First-principles data

Sn4Cu2Au, (0001) slab, slab thickness of about 9 Å, surface indexed in the ordered cell by HSE06 (remark: doubtful) → work function 4.42 eV
IrRbCsClBr5 (#44) by PBEsol → net moment 0.11 μB per atom